When Ga3Al3As5Sb (Cm) (-1% biaxial strain in the (001) plane) is calculated with GFN1-xTB (tight binding), the energy relative to the unstrained cell is 1.803 meV/atom and the mean in-plane stress, positive in tension is -1.239 GPa.
We ran SevenNet-l3i5 (machine-learned potential) on Hf2 N4 Nb1 V1 (C2/m, monoclinic) (uniaxial ε_[010] = +1.6%, ε⊥ = 0) and found that its energy relative to the unstrained cell is 3.207 meV/atom and its uniaxial stress, positive in tension is 5.896 GPa.
When Ta1 W6 (C2/m, monoclinic) ((001)-plane biaxial strain: -3.6%) is calculated with DFT (r2SCAN), the energy relative to the unstrained cell is 76.67 meV/atom and the mean in-plane stress, positive in tension is -21.86 GPa.
When ordered Sn₀.₅Ge₀.₁₂₅Si₀.₃₇₅ (Pmm2, orthorhombic) ((010)-plane biaxial strain: +1.2%) is calculated with DFT-PBE, the energy relative to the unstrained cell is 2.745 meV/atom and the mean in-plane stress, positive in tension is 1.315 GPa.
When ordered GeSe₀.₅Te₀.₅ (Cm, monoclinic) (+2% biaxial (010) strain at constant perpendicular cell length) is calculated with DFT-PBEsol, the energy relative to the unstrained cell is 5.789 meV/atom and the mean in-plane stress, positive in tension is 1.905 GPa.
We ran PET-OMat-S (machine-learned potential) on Cd1 O6 Zn5 (P3m1, trigonal) ((0001)-plane biaxial strain: -1%) and found that its energy relative to the unstrained cell is 1.597 meV/atom and its mean in-plane stress, positive in tension is -1.947 GPa.
We ran optB88-vdW on Ga1 Se1 Te1 Tl1 (R3m, rhombohedral) (shear strain of +2.4% between the [1-100] and [0001] directions) (remark: doubtful: it includes the strain energy of another functional's geometry) and found that its energy relative to the unstrained cell is 0.897 meV/atom.
We ran DFT-PBEsol on Al2 N1 P1 (P3m1, trigonal) (+2% biaxial (0001) strain at constant perpendicular cell length) and found that its energy relative to the unstrained cell is 9.483 meV/atom and its mean in-plane stress, positive in tension is 4.929 GPa.
We ran MACE-MPA-0 (machine-learned potential) on S3 Sn1 Sr1 (Pnma, orthorhombic) (+4.5% [100] uniaxial strain) and found that its energy relative to the unstrained cell is 3.903 meV/atom and its uniaxial stress, positive in tension is 1.359 GPa.
When ordered InP₀.₅As₀.₅ (P-4m2, tetragonal) ((001)-plane biaxial strain: +2.4%) is calculated with PET-MAD-S 1.6+D3(BJ) (machine-learned potential), the energy relative to the unstrained cell is 6.792 meV/atom and the mean in-plane stress, positive in tension is 1.706 GPa.
We ran MACE-MPA-0 (machine-learned potential) on ordered Ge₀.₅Si₂.₅N₄ (Pm, monoclinic) ((001)-plane biaxial strain: -1.5%) and found that its energy relative to the unstrained cell is 6.791 meV/atom and its mean in-plane stress, positive in tension is -6.838 GPa.
When a sheet of MoSeTe (-1.2% biaxial strain in its plane) is calculated with DFT (r2SCAN), the energy relative to the unstrained cell is 3.833 meV/atom and the mean in-plane stress, positive in tension is -1.528 N/m.
When Mn1 S1 (P6₃/mmc, hexagonal) (-3.6% [0001] uniaxial strain) is calculated with PET-OMat-S (machine-learned potential), the energy relative to the unstrained cell is 7.059 meV/atom and the uniaxial stress, positive in tension is -5.080 GPa.
We ran MACE-MPA-0+D3(BJ) (machine-learned potential) on a two-dimensional crystal of Cd1 Se2 Sn1 (uniaxial strain of +3% parallel to the shortest primitive vector, no Poisson relaxation) and found that its energy relative to the unstrained cell is 3.306 meV/atom and its uniaxial stress, positive in tension is 0.603 N/m.
We ran MACE-MPA-0 (machine-learned potential) on Hf1 Nb1 O8 Ti2 (Pmmm, orthorhombic) ((001)-plane biaxial strain: -1.2%) and found that its energy relative to the unstrained cell is 5.278 meV/atom and its mean in-plane stress, positive in tension is -6.181 GPa.
When NaTiNBr (R3m) (+1.5% biaxial strain in the (0001) plane) is calculated with MACE-MPA-0 (machine-learned potential), the energy relative to the unstrained cell is 3.966 meV/atom and the mean in-plane stress, positive in tension is 2.486 GPa.